DFT results

When elpasolite YLiCs<sub>2</sub>Cl<sub>6</sub> is calculated with r2SCAN, on the structure from r2SCAN+rVV10, of the electrons alone, at long wavelengths, the refractive index in r2SCAN is 1.693 and the birefringence in r2SCAN is 0.000. Measurements on it find a refractive index of 1.81 (at 305 nm).
When SrBaNH (R3m) is calculated with r2SCAN, on the structure from r2SCAN+rVV10, of the electrons alone, at long wavelengths, the refractive index in r2SCAN is 2.390 and the birefringence in r2SCAN is 0.165.